Calculations on the reaction Cu* + CO(g) → Cu(CO)* at a top Cu atom (originally bonded to 3 Br) on CuBr(110) facet (1.78 nm² supercell) with ωB97M-V//r2SCAN+rVV10 (remark: not checked against measurements; the whole slab distorted, so it may not be the real surface) yield a reaction energy of the ligand's uptake of -0.62 eV.